compound & system & method & remark & initial-state oxygen 1s core-electron binding energy minus its mean value in the film without defects [eV] & change in the atom's initial-state O 1s binding energy on introducing the defect [eV] \\
\hline
amorphous In-Ga-Zn oxide (In:Ga:Zn = 3:2:1) & O atom (bonded to 2 In and 2 Ga; 2.57 Å from the defect) at an O vacancy holding one H (charge -1; as H on metal; the missing O was bonded to 1 In, 2 Ga and 1 Zn; nearest metals Ga at 1.8 Å, Ga at 2.2 Å, In at 2.5 Å, Ga at 3.0 Å and Zn at 3.2 Å) & r²SCAN & not checked against measurements; a learned potential made the glass; it may ionize in a larger cell; metals trap two of the electrons, and in HSE06 such forms are almost never as stable as charge +1; includes a lasting rearrangement of the glass; without the cell's charged background, about 0.2 eV higher per unit of positive charge; with the core hole its sign may differ & 0.26 & -0.18 \\
Ga-Zn-O in the amorphous phase (Ga:Zn at. ratio 1:1) & O atom (bonded to 2 Ga and 1 Zn; 2.89 Å from the defect) at an O vacancy holding one H (charge +1; as H on metal; the missing O was bonded to 2 Ga and 1 Zn; nearest metals Ga at 1.8 Å, Zn at 2.1 Å, Ga at 2.8 Å, Zn at 2.9 Å and Ga at 3.2 Å) & r²SCAN & not checked against measurements; a learned potential made the glass; without the cell's charged background, about 0.2 eV higher per unit of positive charge; with the core hole its sign may differ & -0.10 & 0.03 \\
amorphous In-Ga-Zn oxide (In:Ga:Zn = 1:4:1) & O atom (bonded to 3 Ga and 1 Zn; 2.84 Å from the defect) at interstitial H (charge +1; as a hydroxyl; nearest metals Zn at 2.5 Å, Ga at 2.6 Å, In at 2.6 Å, Ga at 2.8 Å and Ga at 2.8 Å) & r²SCAN & not checked against measurements; a learned potential made the glass; includes a lasting rearrangement of the glass; without the cell's charged background, about 0.2 eV higher per unit of positive charge; with the core hole its sign may differ & 0.33 & 0.01 \\